Calculated properties

Pb<sub>2</sub>ZrTiO<sub>6</sub> in R3m, Cr<sub>Zr</sub> / r2SCAN meta-GGA / number of unpaired electrons (q = +2) 0.0 / number of unpaired electrons (q = +1) 1 / number of unpaired electrons (q = 0) 2 / number of unpaired electrons (q = -1) 3 / Cr site-projected magnetic moment inside the PAW augmentation sphere, defect charge +1 1.02 μB / Cr site-projected magnetic moment inside the PAW augmentation sphere, defect charge 0 1.85 μB
SiF<sub>2</sub>CH<sub>3</sub>* → SiFCH<sub>3</sub>* + F* on Co/Si-terminated CoSi(100) / r2SCAN+rVV10//rev-vdW-DF2 (remark: the same calculation in rev-vdW-DF2 missed its lab check; no saddle was found on the path; the slab's lower magnetic state isn't used; the top lies below the separated reactants or products) / barrier along the proposed path, relative to the adsorbed reactant 0.34 eV